First-principles data

α-cristobalite SiO2(101) with 4.9 single silanols per nm², N atom (in C6H18N3Zr; bonded to 2 H and Zr; accepting an H bond from O) of the adsorbed product of the step O-Zr(NEtMe)3* + NH3 → O-Zr(NH2)(NEtMe)2* + HNEtMe (earlier: Zr(NEtMe)4 binds at O-H and loses NEtMe as HNEtMe), coverage 0.61 per nm²
functional: PBEsol ΔSCF on r2SCAN+rVV10 geometries
remark: its lab check passed, but had no case like this; the product may have lower forms
BE(N 1s) relative to E_vac of the surface prior to adsorption (single-line experimental calibration): 403.38 eV

hydroxylated wurtzite ZnO(0001), with 5.6 bridging OH per nm², N atom (in C6H15InN; bonded to 3 C; accepting an H bond from O) of the adsorbed product of the step O-H* + InMe2(dmp) → O-InMe(dmp)* + CH4 (dmp = 3-dimethylaminopropyl), coverage 0.92 per nm²
functional: r2SCAN ΔSCF on r2SCAN+rVV10 geometries
remark: its lab check passed, but had no case like this; the slab has an unscreened polarization field; the slab's own field lowers the top's lines by roughly 0.2 eV against the substrate's; the product may have lower forms
BE(N 1s) relative to E_vac of the surface prior to adsorption (single-line experimental calibration): 403.11 eV

bare m-ZrO2(-111) surface, N atom (bonded to 2 H and N, and to Zr of the surface) of intact adsorbed N2H4, surface coverage 0.75 nm⁻²
functional: HSE06 ΔSCF on r2SCAN+rVV10 geometries
remark: its lab check passed, but had no case like this
BE(N 1s) relative to E_vac of the surface prior to adsorption (single-line experimental calibration): 406.93 eV

TiN(111), with a full layer of NH in the places of the next N, surface N atom (bonded to 3 Ti, and to Al of the adsorbate; level with the adsorbate-free surface's top heavy atom) beside the adsorbed product of the step N-H* + AlMe3 → N-AlMe2* + CH4, coverage 1.08 per nm²
functional: r2SCAN ΔSCF on r2SCAN+rVV10 geometries
remark: its lab check passed, but had no case like this; an idealized termination; the product may have lower forms
EB(N 1s) (EF = 0, calibrated to one experimental line): 395.92 eV
N 1s CLS relative to the substrate component: -1.30 eV
initial-state N 1s chemical shift referenced to the substrate signal: -1.40 eV
final-state term of ΔEB(N 1s) relative to the substrate peak: 0.10 eV

bare β-Si3N4(0001), surface N atom (bonded to 2 Si, and to Si of the adsorbate; 0.3 Å below the adsorbate-free surface's top heavy atom) beside intact adsorbed SiHCl3, coverage 0.67 per nm²
functional: r2SCAN ΔSCF on r2SCAN+rVV10 geometries
remark: its lab check passed, but had no case like this; the surface is metastable, as it has a lower form; at best metastable, as a reacted form is lower
BE(N 1s) relative to E_vac of the surface prior to adsorption (single-line experimental calibration): 403.88 eV
N 1s CLS relative to the substrate component: 1.24 eV
initial-state N 1s chemical shift referenced to the substrate signal: 1.16 eV
final-state term of ΔEB(N 1s) relative to the substrate peak: 0.08 eV

(0001) face of ruthenium with 25% of its hcp hollows filled by oxygen in a 2×2 superstructure, N atom (bonded to H and 2 C, and to Ru of the surface) of intact adsorbed HNEtMe, surface coverage 0.99 nm⁻²
functional: PBEsol ΔSCF on r2SCAN+rVV10 geometries
remark: its lab check passed, but had no case like this
EB(N 1s) (EF = 0, calibrated to one experimental line): 399.67 eV

AlN(0001), with three F for every four top Al atoms, N atom (bonded to 3 H, and to Al of the surface; donating 3 H bonds to F) of intact adsorbed NH3, coverage 1.00 per nm²
functional: HSE06 ΔSCF on r2SCAN+rVV10 geometries
remark: its lab check passed, but had no case like this; the slab has an unscreened polarization field; the slab's own field lowers the top's lines by roughly 0.55 eV against the substrate's; a bond of the surface opens
BE(N 1s) relative to E_vac of the surface prior to adsorption (single-line experimental calibration): 406.53 eV
N 1s CLS relative to the substrate component: 3.05 eV

fluorinated m-HfO2(001) with 7.6 bridging F/nm², N atom (bonded to 2 C and Hf, and to Hf of the surface; one of 2 alike) of intact adsorbed Hf(NMe2)4, surface coverage 0.95 nm⁻²
functional: PBEsol ΔSCF on r2SCAN+rVV10 geometries
remark: its lab check passed, but had no case like this; one of several forms of this termination; the surface is metastable, as it has a lower form
BE(N 1s) relative to E_vac of the surface prior to adsorption (single-line experimental calibration): 403.71 eV

clean NiSi(010) surface (indexed in Pnma with b as the shortest axis), N atom (in C3H10NSi; bonded to H and Si, and to Si of the surface) of reacted SiMe3(NHSiMe3) (split into C3H9Si (on Si) and C3H10NSi (on Si)), surface coverage 0.44 nm⁻²
functional: r2SCAN ΔSCF on r2SCAN+rVV10 geometries
remark: its lab check passed, but had no case like this; the thin slab distorts; the surface is metastable, as it has a lower form; other products may be lower
EB(N 1s) (EF = 0, calibrated to one experimental line): 397.22 eV

Si(100)-(2×1) with every dimer capped by one OH and one H, the OH groups aligned on one side of the row, N atom (in a molecule with no bond to the surface; bonded to H, N and C) of intact adsorbed benzotriazole, surface coverage 0.85 nm⁻²
functional: HSE06 ΔSCF on r2SCAN+rVV10 geometries
remark: its lab check passed, but had no case like this; the surface is metastable, as it has a lower form; less sure, as electrons probably drifted into a level that the hole pulls down
BE(N 1s) relative to E_vac of the surface prior to adsorption (single-line experimental calibration): 406.49 eV

bare GaN (10-10) substrate, surface N atom (bonded to 3 Ga, and to Al of the adsorbate; 0.2 Å above the adsorbate-free surface's top heavy atom; one of 2 alike) beside reacted AlMe2Cl (split into CH3AlCl (on Ga and N) and CH3 (on Ga)), surface coverage 1.01 nm⁻²
functional: HSE06 ΔSCF on r2SCAN+rVV10 geometries
remark: its lab check passed, but had no case like this; other products may be lower
BE(N 1s) relative to E_vac of the surface prior to adsorption (single-line experimental calibration): 401.65 eV
N 1s CLS relative to the substrate component: -0.14 eV

In2O3(111) (bixbyite, hydroxylated, bridging OH: 3.4 nm⁻²), N atom (in C9H17N2Zr; bonded to 2 C and Zr) of the adsorbed product of the step O-H* + ZrCp(NMe2)3 → O-Zr(C5H5)(NMe2)2* + HNMe2, surface coverage 0.56 nm⁻²
functional: HSE06 ΔSCF on r2SCAN+rVV10 geometries
remark: its lab check passed, but had no case like this; the product may have lower forms
BE(N 1s) relative to E_vac of the surface prior to adsorption (single-line experimental calibration): 402.60 eV

bare Mo(110), N atom (bonded to 2 H and C, and to Mo of the surface) of intact adsorbed tBuNH2, coverage 0.89 per nm²
functional: RPBE ΔSCF on r2SCAN+rVV10 geometries
remark: its lab check passed, but had no case like this
EB(N 1s) (EF = 0, calibrated to one experimental line): 399.73 eV

Ge(100)-(2×1) with every dimer capped by one OH and one H, the OH groups aligned on one side of the row, N atom (in C8H25HfN4; bonded to 2 C and Hf; one of 2 alike) of reacted Hf(NMe2)4 (turned into C8H26HfN4O (with H2O from the slab, on Ge and O)), surface coverage 0.78 nm⁻²
functional: PBEsol ΔSCF on r2SCAN+rVV10 geometries
remark: its lab check passed, but had no case like this; other products may be lower
BE(N 1s) relative to E_vac of the surface prior to adsorption (single-line experimental calibration): 401.88 eV

bare β-Ga2O3(010), N atom (in NH2; bonded to 2 H, and to 2 Ga of the surface) of the adsorbed product of the step NH3 → NH2* + H* (NH3 dissociates at a bond to H), coverage 0.73 per nm²
functional: r2SCAN ΔSCF on r2SCAN+rVV10 geometries
remark: its lab check passed, but had no case like this; the surface is metastable, as it has a lower form; the product may have lower forms
BE(N 1s) relative to E_vac of the surface prior to adsorption (single-line experimental calibration): 405.30 eV

amorphous InGaZnO4 surface at a coverage of 6.9 OH per nm², N atom (in C6H18N3Ta; bonded to 2 C and Ta; N-C 1.45 Å, N-Ta 1.99 Å; one of 2 alike) of the adsorbed product of the step O-H* + O-Ta(NMe2)4* → (O)2Ta(NMe2)3* + HNMe2 (earlier: Ta(NMe2)5 binds at O-H and loses NMe2 as HNMe2), surface coverage 0.86 nm⁻²
functional: HSE06 ΔSCF on r2SCAN+rVV10 geometries
remark: its lab check passed, but had no case like this; one small patch, and a learned potential made the glass; the surface is metastable, as it has a lower form; the product may have lower forms
BE(N 1s) relative to E_vac of the surface prior to adsorption (single-line experimental calibration): 403.42 eV